Simulation summary

crystal  space group  method  result
Cd₂Zn₂PSe₂Br  P3̄m1  r²SCAN+rVV10  shear modulus G 18 GPa; Young's modulus (Y) 48 GPa
Ti₄Ta₂O₁₃  C2/m  r2SCAN  bulk elastic modulus 202 GPa
Sc₂TaC₂Br  R3̄m  r2SCAN  net spin moment 0.0 μ_B/atom
BiAl(AsO₃)(BO₃)  P1  r2SCAN  D_calc 4.73 g cm⁻³; formation energy ΔE_cp relative to the most competing phases 53 meV atom⁻¹; cohesive energy 5.30 eV/atom